First-principles data

With PBE+D3, we obtain for a 2D form of tin(II) oxide (Pmn21, orthorhombic) (thickness of 2 layers) an EA of 3.01 eV. Measurements on SnO (P4/nmm) find an electron affinity of 3.8 eV (printed film about 4 nm thick, UPS).
With RPBE, we obtain for the (110) surface plane of aluminium nitride (F-43m, cubic) (7.7 Å thin film) an EA of 2.86 eV. In experiments on AlN (phase not stated), the electron affinity is 1.9 eV (clean surface, approximate).
With PBE0@PBE, we obtain for the (110) surface plane of B2 rubidium bromide (8.6 Å thin film) an EA of 0.96 eV.
Calculations on the (11-20) surface plane of InAlP2 (P3m1, trigonal) (10.0 Å thin film) with r2SCAN yield an EA of 3.86 eV.